{"formula": "bare Ge(100), with buckled dimers (p(2×2))", "case": "surface Ge atom (bonded to 3 Ge, and to Al of the adsorbate; 0.3 Å below the adsorbate-free surface's top heavy atom) beside reacted AlEt3 (split into C4H10Al (on Ge) and C2H5 (on Ge)), coverage 0.78 per nm²", "xc": "r2SCAN+rVV10", "remark": "other products may be lower", "smallest bonded Ge–Ge distance [Å]": 2.46, "largest bond length d(Ge–Ge) [Å]": 2.51, "distance from surface Ge to the bonded Al atom of the adsorbate [Å]": 2.44}